Calculated properties

Compound & System & Theory & Remark & Result \\
\hline
non-crystalline In$_2$O$_3$ & defect-free, quenched sample 6 & HSE06 ΔSCF on r²SCAN geometries & such values missed their lab check; a learned potential made the glass & change in the mean O 1s − In 3d binding energy difference relative to crystalline In$_2$O$_3$ -0.10 eV \\
amorphous InGaZnO_x (In/Ga/Zn molar ratio 2/3/1) & defect-free, quenched sample 6 & HSE06 ΔSCF on r²SCAN geometries & such values missed their lab check; a learned potential made the glass & change in the mean O 1s − In 3d binding energy difference relative to crystalline In$_2$O$_3$ 0.22 eV; shift in the mean binding-energy separation (O 1s minus Ga 2p) with respect to crystalline β-Ga$_2$O$_3$ -0.28 eV; change in the mean O 1s − Zn 2p binding energy difference relative to crystalline ZnO -0.33 eV \\